Simulation summary

formula & space group & method & result \\
\hline
RbLiCd$_{3}$O$_{4}$ & Cm, #8 & r2SCAN & main component V$_{zz}$ of the EFG tensor at Rb 5.90 ×10²¹ V/m²; asymmetry parameter η of the Rb EFG tensor 0.14; absolute value of eQV_zz/h at the rubidium nucleus 19.1 MHz; highest Rb NQR frequency 9.56 MHz; main component V$_{zz}$ of the EFG tensor at Li 0.128 ×10²¹ V/m²; asymmetry parameter η of the Li EFG tensor 0.94 \\
Rb2GeSe3 & C2/m & r²SCAN+rVV10 & main component V$_{zz}$ of the EFG tensor at Ge -8.04 ×10²¹ V/m²; asymmetry parameter η of the Ge EFG tensor 0.72; absolute value of eQV_zz/h at the germanium nucleus 38.1 MHz; highest Ge NQR frequency 6.07 MHz \\
Sr$_{2}$Cu$_{3}$Ga$_{5}$ & Ibam, #72 & r2SCAN & main component V$_{zz}$ of the EFG tensor at Sr 2.21 ×10²¹ V/m²; asymmetry parameter η of the Sr EFG tensor 0.12; absolute value of eQV_zz/h at the strontium nucleus 16.3 MHz; highest Sr NQR frequency 2.72 MHz \\
Sr$_{4}$GaAs$_{4}$ & P4$_{2}$/nmc, #137 & r²SCAN+rVV10 & main component V$_{zz}$ of the EFG tensor at Sr -2.45 ×10²¹ V/m²; asymmetry parameter η of the Sr EFG tensor 0.44; absolute value of eQV_zz/h at the strontium nucleus 18.1 MHz; highest Sr NQR frequency 2.97 MHz; main component V$_{zz}$ of the EFG tensor at Ga 0.80 ×10²¹ V/m²; asymmetry parameter η of the Ga EFG tensor 0.00 \\
C$_{9}$H$_{10}$ClNO$_{3}$ & Cc, #9 & r²SCAN+rVV10 & main component V$_{zz}$ of the EFG tensor at N -5.83 ×10²¹ V/m²; asymmetry parameter η of the N EFG tensor 0.24; absolute value of eQV_zz/h at the nitrogen nucleus 2.88 MHz; highest N NQR frequency 2.34 MHz; main component V$_{zz}$ of the EFG tensor at Cl 35.6 ×10²¹ V/m²; asymmetry parameter η of the Cl EFG tensor 0.03 \\
MnSiF$_{6}$ (manganese fluorosilicate) & R-3, #148 & r²SCAN+U & main component V$_{zz}$ of the EFG tensor at F 13.8 ×10²¹ V/m²; asymmetry parameter η of the F EFG tensor 0.15 \\
Na4O(CO3) & P1 & r2SCAN & main component V$_{zz}$ of the EFG tensor at C 3.05 ×10²¹ V/m²; asymmetry parameter η of the C EFG tensor 0.09 \\
K$_{2}$NaNiF$_{6}$ & I4/mmm, #139 & r²SCAN+U & main component V$_{zz}$ of the EFG tensor at K -0.43 ×10²¹ V/m²; asymmetry parameter η of the K EFG tensor 0.00; absolute value of eQV_zz/h at the potassium nucleus 0.621 MHz; highest K NQR frequency 0.311 MHz; main component V$_{zz}$ of the EFG tensor at Na 0.60 ×10²¹ V/m²; asymmetry parameter η of the Na EFG tensor 0.00 \\
bixbyite-type thulium(III) sulfide & - & r2SCAN & main component V$_{zz}$ of the EFG tensor at S -1.43 ×10²¹ V/m²; asymmetry parameter η of the S EFG tensor 0.78; absolute value of eQV_zz/h at the sulfur nucleus 2.40 MHz; highest S NQR frequency 1.32 MHz \\
SrAgGaGe$_{2}$ & I-4m2, #119 & r2SCAN & main component V$_{zz}$ of the EFG tensor at Sr 1.50 ×10²¹ V/m²; asymmetry parameter η of the Sr EFG tensor 0.00; absolute value of eQV_zz/h at the strontium nucleus 11.1 MHz; highest Sr NQR frequency 1.85 MHz; main component V$_{zz}$ of the EFG tensor at Ag -3.92 ×10²¹ V/m²; asymmetry parameter η of the Ag EFG tensor 0.00 \\
Sc4In2CN & P-3m1 & r2SCAN & main component V$_{zz}$ of the EFG tensor at In -30.1 ×10²¹ V/m²; asymmetry parameter η of the In EFG tensor 0.00; absolute value of eQV_zz/h at the indium nucleus 561 MHz; highest In NQR frequency 93.5 MHz; main component V$_{zz}$ of the EFG tensor at C 0.55 ×10²¹ V/m²; asymmetry parameter η of the C EFG tensor 0.00 \\
CsVOF4 & Pnma & r2SCAN & main component V$_{zz}$ of the EFG tensor at Cs -4.98 ×10²¹ V/m²; asymmetry parameter η of the Cs EFG tensor 0.62; absolute value of eQV_zz/h at the cesium nucleus 0.413 MHz; highest Cs NQR frequency 0.085 MHz; main component V$_{zz}$ of the EFG tensor at V 0.66 ×10²¹ V/m²; asymmetry parameter η of the V EFG tensor 0.34 \\